Computed values

rigid-ion Morse (force field) predicts that fluorite-type SnO₂ (Fm3̄m, #225) has a shear modulus (Hill average) of 99.45 GPa, a Young's modulus (Hill average) of 261.1 GPa, an elastic constant C11 of 616.2 GPa, an elastic constant C12 of 40.72 GPa and an elastic constant C44 of 39.40 GPa. As measured, SnO2 (P42/mnm) has a Young's modulus of 263 GPa (298 K). As measured, SnO2 (rutile, P42/mnm) has a shear modulus of 101.8 GPa.

DFT-PBEsol predicts that D022 VAl3 (I4/mmm) (+2.4% biaxial strain in the (001) plane) has a computed band gap of 0.0 eV.

DFT (LDA) gives cubic WO₃ a computed smallest direct gap of 1.629 eV. In the lab, WO3 (P21/c) shows a smallest direct gap of 3.5 eV (direct optical gap, photoelectrochemical).

MACE-MPA-0 (machine-learned potential) gives Fe2CoNi (P2/m) a bulk modulus of 158 GPa.

optB88-vdW predicts that Be1 Pt2 Si1 (Fm3̄m, #225) has a volume of 13 Å³ per atom.

r²SCAN+D3(BJ) predicts that YPaO4 (I41/amd) (+3% biaxial strain in the (001) plane) has a computed smallest direct gap of 3.099 eV.

PET-OMat-S (machine-learned potential) predicts that Co1 Mn1 Te2 (P3̄m1, #164) has a lowest optical phonon at the zone centre (negative if imaginary) of 122.4 cm⁻¹.

DFT-PBEsol gives Nb1 O8 Ta1 Y2 (C2, #5) (under biaxial strain of -2% in the (001) plane) a hole mass (harmonic mean over directions) of 1.753 m_e, an energy relative to the unstrained cell of 8.136 meV/atom and a mean in-plane stress, positive in tension of -5.303 GPa.